At the transition-state theory on rev-vdW-DF2//r2SCAN+rVV10 level, the reaction O-H* + HfCp(NMe2)3 → O-Hf(C5H5)(NMe2)2* + HNMe2 (HfCp(NMe2)3 = (cyclopentadienyl)tris(dimethylamido)hafnium) at a full inhibitor layer of bis(dimethylamino)dimethylsilane (bound by SiMe2(NMe2)2 + H* → SiC4H12N* + C2H7N; 1.7 per nm²) on amorphous HfO2 with 6.7 OH per nm² (1.19 nm² cell, gas at 10 Pa) (remark: not checked against measurements; a product has no bond to the surface, and might desorb; a surface atom is drawn up, over an unknown barrier; one patch of a glass that a learned potential made; with estimated vibrations) shows a log10 of the reverse rate constant in s⁻¹ (250 °C) of 3.3.
At the transition-state theory on r2SCAN+rVV10 level, the reaction MoO2Cl2 → MoOCl2* + O* at a full inhibitor layer of trichloro(propyl)silane (bound by Si(nPr)Cl3 → SiC3H7* + 3 Cl*; 2.0 per nm²) on clean (110) facet of Mo (supercell area 1.54 nm², p<sub>gas</sub> = 10 Pa) (remark: not checked against measurements; the inhibitors move aside, over an unknown barrier; with estimated vibrations) shows a log10 of the reverse rate constant in s⁻¹ (400 °C) of 11.4 and a log10 of the forward rate per site in s⁻¹, ignoring the reverse reaction (400 °C) of 4.2.
At the transition-state theory on optB88-vdW//r2SCAN+rVV10 level, the reaction O-H* + HfI4 → O-HfI3* + HI on amorphous SiO2 with 4.1 OH per nm² (1.45 nm² cell, gas at 10 Pa) (remark: r2SCAN+rVV10 missed its lab check on sticking probabilities; one patch of a glass that a learned potential made; the slab has a lower form) shows a log10 of the reverse rate constant in s⁻¹ (250 °C) of 11.2 and a log10 of the reaction probability per collision (250 °C) of 0.0.
At the transition-state theory on rev-vdW-DF2//r2SCAN+rVV10 level, the reaction LaCp3 → C15H14La* + H* (by C-H scission; LaCp3 = tris(cyclopentadienyl)lanthanum) on clean (110) facet of W (supercell area 1.13 nm², p<sub>gas</sub> = 10 Pa) (remark: this method missed its lab check on sticking probabilities; crowded by its periodic images) shows a log10 of the reverse rate constant in s⁻¹ (250 °C) of 2.2 and a log10 of the reaction probability per collision (250 °C) of 0.0.
At the transition-state theory on rev-vdW-DF2//r2SCAN+rVV10 level, the reaction O-H* + HfCl4 → O-HfCl3* + HCl at a full inhibitor layer of trimethoxy(propyl)silane (bound by Si(nPr)(OMe)3 + H* → SiC5H13O2* + CH4O; 1.8 per nm²) on TiN(111) ending in a complete oxygen layer at the would-be nitrogen sites, with every third O atom bonded to H (supercell area 1.62 nm², p<sub>gas</sub> = 10 Pa) (remark: not checked against measurements; an unconfirmed saddle; other bonds change too; with estimated vibrations) shows a log10 of the reverse rate constant in s⁻¹ (250 °C) of 7.6.
According to transition-state theory on rev-vdW-DF2//r2SCAN+rVV10, the reaction Ru(EtCp)2 → C14H17Ru* + H* (by C-H scission; Ru(EtCp)2 = bis(ethylcyclopentadienyl)ruthenium) at a full inhibitor layer of N,N-dimethylaniline (bound by PhNMe2 → C8H10N* + ½ H2; 1.9 per nm²), less one molecule per cell, on clean (0001) facet of Ru (supercell area 1.57 nm², p<sub>gas</sub> = 10 Pa) (remark: not checked against measurements; from a constrained structure, not a true saddle; with estimated vibrations) has a log10 of the reverse rate constant in s⁻¹ (250 °C) of 6.8 and a log10 of the reaction probability per collision (250 °C) of 0.0.
At the transition-state theory on rev-vdW-DF2//r2SCAN+rVV10 level, the reaction MoCl5 → MoCl4* + Cl* at a full inhibitor layer of pivalic acid (bound by tBuCOOH + OH* → C5H9O2* + H2O; 3.6 per nm²), less one molecule per cell, on amorphous Al2O3 with 7.2 OH per nm² (1.11 nm² cell, gas at 10 Pa) (remark: not checked against measurements; a surface atom is drawn up, over an unknown barrier; from a constrained structure, not a true saddle; in the adsorbed product the ligand only bridges to the surface; one patch of a glass that a learned potential made; other bonds change too; the constraint may raise the top; the slab has a lower form; with estimated vibrations) shows a log10 of the reverse rate constant in s⁻¹ (400 °C) of -2.7.
According to transition-state theory on HSE06-D3(BJ)//r2SCAN+rVV10, the reaction [C5HF6O2]* + RuO4 → [C5HF6O2]O2RuO2* at a full inhibitor layer of hexafluoroacetylacetone (enol) (bound by Hhfac + NH2* → C5HO2F6* + NH3; 1.7 per nm²) on amorphous Si<sub>3</sub>N<sub>4</sub> surface with 4.3 NH<sub>2</sub> nm⁻² and 4.3 NH nm⁻² (supercell area 1.16 nm², p<sub>gas</sub> = 10 Pa) (remark: not checked against measurements; its edge-sharing tetrahedra may be unusually reactive; its electronic state is in doubt; one patch of a glass that a learned potential made; the slab has a lower form; with estimated vibrations) has a log10 of the reverse rate constant in s⁻¹ (250 °C) of -5.8.
According to transition-state theory on r2SCAN+rVV10, the reaction Cu(hfac)2 → Cu(hfac)* + hfac* (Cu(hfac)2 = bis(hexafluoroacetylacetonato)copper) on clean (111) facet of Cu (supercell area 1.48 nm², p<sub>gas</sub> = 10 Pa) (remark: this method missed its lab check on sticking probabilities; a lower, reacted state exists) has a log10 of the reverse rate constant in s⁻¹ (250 °C) of 9.8.